First-principles data

At the RPBE//r2SCAN+rVV10 level, the reaction CH3* + H* → CH4(g) (recombinative desorption) at two bonded surface atoms (Si-CH3 and Si-H) on Si(110) with H termination away from the reaction site (1.25 nm² cell) (remark: r2SCAN+rVV10 missed its lab check on barriers) shows a forward barrier from the beginning of the reaction path of 2.87 eV and an Ea,rev (from adsorbed products) of 1.37 eV. According to HSE06-D3(BJ)//r2SCAN+rVV10 with a ωB97M-V cluster correction, the etch step (*O)SiF3 + NH3(g) → *OH + SiF3(NH2)(g) (NH3 breaking the last Si-O back bond; once the site has reacted with 2 HF) on amorphous SiO2 with a surface OH density of 4.1 nm⁻² (at the Si that starts bonded to F at 1.56, F at 1.57, F at 1.57 and O at 1.60 Å, whose 1.60 Å bond breaks, 1.45 nm² cell) (remark: r2SCAN+rVV10 missed its lab check on barriers; a higher saddle may lie on the way; one patch of a glass that a learned potential made; one site of one small amorphous model; the surface is metastable, as it has a lower form) has a ΔE‡ relative to the adsorbed reactants of 1.77 eV, a transition-state energy relative to the separated reactants of 0.84 eV and an Ea,rev (from adsorbed products) of 0.79 eV.